DFT results

Within r2SCAN, MgPd15Sb4 in P4/mmm is found to have a 400–700 nm absorption cross section per volume of a sphere in water in the small-particle limit of 13 μm²/μm³ and a 700–1350 nm absorption cross section per volume of a sphere in water in the small-particle limit of 3.5 μm²/μm³. Within r2SCAN, Cu2Pt2Zr in C2/m is found to have a 400–700 nm absorption cross section per volume of a sphere in water in the small-particle limit of 12 μm²/μm³ and a 700–1350 nm absorption cross section per volume of a sphere in water in the small-particle limit of 5.2 μm²/μm³. Within r2SCAN, CaPt2ZnSi2 in P-3m1 is found to have a 400–700 nm absorption cross section per volume of a sphere in water in the small-particle limit of 24 μm²/μm³ and a 700–1350 nm absorption cross section per volume of a sphere in water in the small-particle limit of 3.2 μm²/μm³. Within r2SCAN, antiperovskite CCo3Mg is found to have a 400–700 nm absorption cross section per volume of a sphere in water in the small-particle limit of 19 μm²/μm³ and a 700–1350 nm absorption cross section per volume of a sphere in water in the small-particle limit of 4.3 μm²/μm³. ZnSi2P3 in Imm2 was studied in r2SCAN, where its 400–700 nm absorption cross section per volume of a sphere in water in the small-particle limit equals 9.3 μm²/μm³ and its 700–1350 nm absorption cross section per volume of a sphere in water in the small-particle limit equals 4.3 μm²/μm³. Within r2SCAN+rVV10, AsPt3Te4Y8 in R-3m is found to have a 400–700 nm absorption cross section per volume of a sphere in water in the small-particle limit of 9.1 μm²/μm³ and a 700–1350 nm absorption cross section per volume of a sphere in water in the small-particle limit of 15 μm²/μm³. Within r2SCAN, P3Sc2Y in Immm is found to have a 400–700 nm absorption cross section per volume of a sphere in water in the small-particle limit of 13 μm²/μm³ and a 700–1350 nm absorption cross section per volume of a sphere in water in the small-particle limit of 4.0 μm²/μm³. Within r2SCAN, GeIr2Y5 in I4/mcm is found to have a 400–700 nm absorption cross section per volume of a sphere in water in the small-particle limit of 16 μm²/μm³ and a 700–1350 nm absorption cross section per volume of a sphere in water in the small-particle limit of 5.9 μm²/μm³. IrLa2Sn in P21/m was studied in r2SCAN, where its 400–700 nm absorption cross section per volume of a sphere in water in the small-particle limit equals 15 μm²/μm³ and its 700–1350 nm absorption cross section per volume of a sphere in water in the small-particle limit equals 6.8 μm²/μm³. Within r2SCAN, CaGa2Mg6 in P4/mmm is found to have a 400–700 nm absorption cross section per volume of a sphere in water in the small-particle limit of 12 μm²/μm³ and a 700–1350 nm absorption cross section per volume of a sphere in water in the small-particle limit of 3.3 μm²/μm³. NbB3 in C2/c was studied in r2SCAN, where its 400–700 nm absorption cross section per volume of a sphere in water in the small-particle limit equals 16 μm²/μm³ and its 700–1350 nm absorption cross section per volume of a sphere in water in the small-particle limit equals 4.6 μm²/μm³. Pt2RhTe6 in C2/m was studied in r2SCAN+rVV10, where its 400–700 nm absorption cross section per volume of a sphere in water in the small-particle limit equals 14 μm²/μm³ and its 700–1350 nm absorption cross section per volume of a sphere in water in the small-particle limit equals 5.0 μm²/μm³. Within r2SCAN, Ca2Cu4Ni3 in Fmmm is found to have a 400–700 nm absorption cross section per volume of a sphere in water in the small-particle limit of 22 μm²/μm³ and a 700–1350 nm absorption cross section per volume of a sphere in water in the small-particle limit of 4.9 μm²/μm³. CaSn2Y2 in P4/mbm was studied in r2SCAN, where its 400–700 nm absorption cross section per volume of a sphere in water in the small-particle limit equals 16 μm²/μm³ and its 700–1350 nm absorption cross section per volume of a sphere in water in the small-particle limit equals 4.9 μm²/μm³. Within r2SCAN, CaPdPtIn in F-43m is found to have a 400–700 nm absorption cross section per volume of a sphere in water in the small-particle limit of 33 μm²/μm³ and a 700–1350 nm absorption cross section per volume of a sphere in water in the small-particle limit of 3.7 μm²/μm³. Within r2SCAN, Ta5NbC4 in C2/m is found to have a 400–700 nm absorption cross section per volume of a sphere in water in the small-particle limit of 12 μm²/μm³ and a 700–1350 nm absorption cross section per volume of a sphere in water in the small-particle limit of 4.4 μm²/μm³.